Computed values

r²SCAN + T-matrix and Boltzmann transport predicts that a Se_Ge center in diamond-cubic Ge (uncharged defects, concentration 1×10^20 cm^-3) (remark: this method missed its lab check; rough, as its electronic state depends on the k-points; sensitive to a small gap between the defect's levels) has a phonon thermal conductivity at 200 K of 48.5 W m-1 K-1, a phonon thermal conductivity at 400 K of 28.3 W m-1 K-1 and a phonon thermal conductivity at 600 K of 20.1 W m-1 K-1.
HSE06 (partly with r²SCAN force constants) + T-matrix and Boltzmann transport predicts that V_O in rutile SnO2 (defect charge +2, concentration 1e20 cm⁻³, carrier-phonon scattering not included) (remark: the same calculation in r2SCAN missed its lab check on dopants that give free carriers; the defect's scattering is probably a little low; a lower structure may have been missed; this charge state may not be the stable one) has a κL (⊥ c, 300 K) of 29.4 W m-1 K-1 and a c-axis lattice thermal conductivity κL at 300 K of 45.0 W m-1 K-1.
ωB97X-D3(BJ) gives gaseous AlH2(nPr)⁺ (doublet, cation of: dihydrido(propyl)aluminium) a Hirshfeld charge on Al of 0.63 e, a Hirshfeld charge per terminal H on the central Al atom of -0.10 e, a Hirshfeld charge on the propyl ligand of 0.57 e, a net Hirshfeld spin population at the Al site of 0.15, a Hirshfeld spin population on each terminal H atom bonded to the central Al of 0.04 and a Hirshfeld spin population on the propyl ligand of 0.78.
r²SCAN+rVV10 gives layered hexagonal (held flat) AlN with Sc on 33.3% of the cation sites (clamped to the wurtzite phase's (0001) plane at +1% biaxial strain, one quasi-random Al32Sc16N48 cell) (remark: the same calculation in HSE06 missed its lab check) a calculated band gap (counting any defect levels) of 1.72 eV.
r²SCAN-D4/SMD//B3LYP-D4 predicts that hydrolytic Si–F bond cleavage by aqueous acid (H3O⁺) in the Si(SiH3)3–F cluster model of halogen-etched Si (1 further explicit water, etchant at 1 mol/L, direct path with no adduct) (remark: this method missed its lab check; the change with temperature is unreliable; rough, as its top isn't a saddle; with so few waters the separated reactants lie too high, so the etchant seems too reactive) has a common logarithm of the transition-state theory (TST) rate per bond per second in 1 molar etchant at 80 °C of -5.2 and a common logarithm of the transition-state theory (TST) rate per bond per second in 1 molar etchant at 160 °C of -3.2.
HSE06 on r²SCAN geometries predicts that an O atom (bonded to 1 Ga and 3 Zn; 3.57 Å from the defect) at an O vacancy holding one H (charge +1; as H on metal; the missing O was bonded to 1 In and 2 Zn; nearest metals Zn at 1.9 Å, In at 2.1 Å, Zn at 2.4 Å, Zn at 3.0 Å and Zn at 3.0 Å) in amorphous In-Ga-Zn-O (In:Ga:Zn = 1:3:6) (remark: such values missed their lab check; a learned potential made the glass) has a ¹⁷O quadrupolar coupling constant C_Q of -2.18 MHz.
r2SCAN meta-GGA predicts that a Ga atom (neighbours O at 1.81, 1.87, 1.99 and 2.02 Å; nearest metal Ga at 3.05 Å; 1.84 Å from the defect) at an O vacancy (charge +1; the missing O was bonded to 3 Ga; nearest metals Ga at 1.8 Å, Ga at 1.8 Å, Ga at 2.6 Å, Ga at 3.5 Å and Ga at 3.5 Å) in amorphous Ga-Zn oxide (Ga:Zn = 2:1) (remark: not checked against measurements; a learned potential made the glass; this method's Ga and In couplings were 30 to 70% too small in two measured radicals; the isotropic part lacks core polarization; this form is never the stable one in HSE06) has an isotropic ⁶⁹Ga hyperfine interaction A_iso of 245 MHz, a principal ⁶⁹Ga hyperfine coupling constant of smallest magnitude of 228 MHz, an intermediate-magnitude principal component of the gallium-69 hyperfine interaction of 230 MHz and a principal ⁶⁹Ga hyperfine coupling constant of largest magnitude of 276 MHz.
r²SCAN-D4//ωB97X-D3(BJ) predicts that the gas-phase dissociative ionization e⁻ + PH2(NEt2) → PH(NEt2)⁺ + H + 2 e⁻ (remark: not checked against measurements) has a 0 K thermochemical threshold energy of 9.53 eV.
HSE06 hybrid DFT predicts that PdSr2 (space group Pnma) (r2SCAN-relaxed structure, b < a < c) has a Sharvin conductance per unit area through the (111) plane of 0.197 ×10¹⁵ S/m².
RPBE on rescaled r²SCAN geometries predicts that a suspended (111)-oriented film, 1.18 nm in thickness, of ScAl3 (space group Pm-3m) (5-atomic-layer slab, ordered F adsorption on the top side at a coverage of 3.5 × 10¹⁴ atoms/cm², conduction along [1-21] at 300 K) (remark: not checked against measurements) has a ballistic conductance per unit width at E − EF = -0.2 eV of 5.41 G₀/nm, a ballistic conductance per unit width at E − EF = -0.1 eV of 4.22 G₀/nm, a ballistic conductance per unit width at E − EF = +0.1 eV of 4.61 G₀/nm and a ballistic conductance per unit width at E − EF = +0.2 eV of 4.88 G₀/nm.
LAK on r²SCAN geometries predicts that a Zn atom (bonded to 4 O at 1.92 to 2.21 Å) in amorphous In-Ga-Zn-O (In:Ga:Zn = 3:1:1) (sample 2, generated by quenching, no defect introduced) (remark: such values missed their lab check; a learned potential made the glass) has a ⁶⁷Zn NMR quadrupolar coupling parameter C_Q of 25.1 MHz.
r²SCAN+rVV10 gives an adatom of Te on free-standing monolayer 2H-WS2 (remark: not checked against measurements) an E_form of the neutral state, Te-rich limit (μ_Te = bulk Te) of 1.62 eV.
ωB97M-V//ωB97X-D3(BJ) gives gaseous VCl3(SMe) (name: trichloro(methanethiolato)vanadium) a V(3d) character of the attached electron's orbital at the anion's equilibrium geometry of 62 %, a S(3p) character of the attached electron's orbital at the anion's equilibrium geometry of 20 %, a Cl(3p) character of the attached electron's orbital at the anion's equilibrium geometry of 15 % and a root-mean-square (RMS) radius of the orbital occupied by the extra electron in the geometry-optimized anion of 1.6 Å.
DD-r²SCAN predicts that interstitial H next to interstitial H in cubic Y2O3 (space group Ia-3) (in its lowest form at each charge) (remark: the pair may not be bound; not checked against measurements) has a lowest principal elastic dipole moment at charge +2 and EF = Ev (positive sign: defect expands the lattice) of 3.3 eV, an intermediate principal value of the elastic dipole tensor (positive = expansive) for charge state +2, Fermi level at the VBM of 4.7 eV and a maximum eigenvalue of the elastic dipole tensor Pij for q = +2 and EF = E_VBM (positive = expansive) of 8.3 eV.
a collision-limit estimate on ωB97M-V//PBE0-D3(BJ) gives the gas-phase reaction AlMeCl2(PMe3) → AlMeCl2 + PMe3 (remark: not checked against measurements) a maximum possible log10 k∞ at 200 °C, k∞ in s⁻¹ of 4.8, a maximum possible log10 k∞ at 300 °C, k∞ in s⁻¹ of 7.1 and a maximum possible log10 k∞ at 400 °C, k∞ in s⁻¹ of 8.8.
HSE06+D3(BJ)//r²SCAN+rVV10 predicts that a cluster of 2 Ta atoms on the bare MgO(100) surface (lowest total energy among the structures sampled, no cluster-surface reaction) (remark: the same calculation in r2SCAN+rVV10 missed its lab check) has a cluster binding energy per atom vs. separated adatoms on the surface (positive = bound) of 1.74 eV, a detachment energy of one atom to an isolated adatom of 3.47 eV and a binding energy per atom relative to free atoms (positive = bound) of 3.85 eV.